DFT results

Compound & Space group & Case & Method & Mean distance to the nearest neighbour [Å] & Distance between the film's outermost nuclei [Å] & Shortest distance between two atoms [Å] \\
\hline
tetragonal YNiCuSi2 & I-4m2 & (100)-oriented surface, slab thickness = 11.8 Å & r2SCAN & 2.427 & 10.23 & 2.229 \\